DFT results

With r2SCAN+rVV10, we obtain for Cs4TlCl6 (space group R-3) a mean Bader basin volume (Cs) of 38.3 Å³, a mean Bader basin volume (Tl) of 23.2 Å³ and a mean Bader basin volume (Cl) of 35.0 Å³. Calculations on the Ba-Pd-Sn compound BaPdSn₆ (space group #123) with DFT (r2SCAN) yield a mean Bader basin volume (Ba) of 30.7 Å³, a mean Bader basin volume (Pd) of 21.7 Å³ and a mean Bader basin volume (Sn) of 30.1 Å³.